Simulation summary

* Rh4CuAl5 (P4/mmm), +1.2% biaxial strain in the (001) plane: BLYP energy relative to the unstrained cell 3.131 meV/atom, mean in-plane stress, positive in tension 3.010 GPa
* Al4Co5Ti (P4/mmm), uniaxially strained by +3% along [110], zero transverse strain: SevenNet-l3i5 (machine-learned potential) energy relative to the unstrained cell 8.899 meV/atom, uniaxial stress, positive in tension 7.721 GPa
* Al5GaP4As2 (Cm), biaxial ε∥ = -2%, (001) plane: PET-OMAD-S+D3(BJ) (machine-learned potential) energy relative to the unstrained cell 7.168 meV/atom, mean in-plane stress, positive in tension -2.873 GPa
* L10 PtNi (P4/mmm), +2.4% biaxial strain in (100), no Poisson relaxation: PET-OMat-S (machine-learned potential) energy relative to the unstrained cell 21.05 meV/atom, mean in-plane stress, positive in tension 9.976 GPa